{"compound": "VTa2NbO8", "space_group": "Cmm2", "method": "DFT (LDA)", "total magnetic moment per atom [Bohr magnetons per atom]": 0.25}
{"compound": "Li2TaAsO6", "space_group": "R3", "method": "vdW-DF", "remark": "doubtful", "reciprocal of the direction-averaged inverse hole effective mass [m0]": 2.190}
{"compound": "Ca2OF2", "space_group": "Cmmm, orthorhombic", "system": "at 1.5 GPa", "method": "DFT (r2SCAN)", "remark": "doubtful", "reciprocal of the direction-averaged inverse hole effective mass [m0]": 2.635}
{"compound": "Cd2CuO3", "space_group": "Immm, orthorhombic", "method": "DFT (PBE)", "calculated energy band gap [eV]": 0.00}